Calculated properties

argutite (germania), -4.5% uniaxial strain along [001], other dimensions held | PET-OMAD-S (machine-learned potential) | energy relative to the unstrained cell: 34.64 meV/atom | uniaxial stress, positive in tension: -27.33 GPa
tetragonal Ti2CO2 (#119), -2.4% biaxial strain in the (110) plane | PET-OMat-S+D3(BJ) (machine-learned potential) | energy relative to the unstrained cell: 6.107 meV/atom | mean in-plane stress, positive in tension: -3.582 GPa